Simulation summary

- self-trapped holes (a peroxide at charge +2) in amorphous InGaZnO4 (cooled at 270 K/ps), mean over sites at the top of the valence band, Fermi level at the conduction band minimum, against the perfect film: r²SCAN (remark: a learned potential made the glass; not checked against measurements, and a related check on crystals missed) defect formation energy, q = +2 3.15 eV